Within PBE, CaAl2C2(1 1 0) [No. 10] (10.0 Å film) is found to have an electronic density of states near the Fermi level (within about 0.2 eV) of 0.217 states/eV per atom.
Within PBE, Ti2SiGe [P-6m2] (remark: doubtful) is found to have an electronic density of states near the Fermi level (within about 0.2 eV) of 0.468 states/eV per atom.
Within WC, CoAl2(0 0 1) [No. 139] (12.4 Å film) is found to have an electronic density of states near the Fermi level (within about 0.2 eV) of 0.764 states/eV per atom.
TiTaCoAl3(0 1 0) [No. 38] (3.7 Å film) was studied in r2SCAN, where its electronic density of states near the Fermi level (within about 0.2 eV) equals 0.872 states/eV per atom.
Within PBE, the (001) surface of MnSe [Fm-3m] (13.1 Å film) (remark: not the ground state) is found to have an electronic density of states near the Fermi level (within about 0.2 eV) of 0.578 states/eV per atom, a spin polarization near the Fermi level of -0.18 % and a maximum site-projected spin moment of 4.460 μ_B.
Within r2SCAN, IrNiGeSi(0 1 0) [No. 26] (5.9 Å film) (remark: doubtful) is found to have an electronic density of states near the Fermi level (within about 0.2 eV) of 0.511 states/eV per atom.
delta-WC(11-20) (8.8 Å film) was studied in PW91, where its electronic density of states near the Fermi level (within about 0.2 eV) equals 0.397 states/eV per atom.
β-brass (CuZn) [No. 221] was studied in PBE, where its electronic density of states near the Fermi level (within about 0.2 eV) equals 0.243 states/eV per atom and its average electron speed at the Fermi level equals 13.53 10⁵ m/s.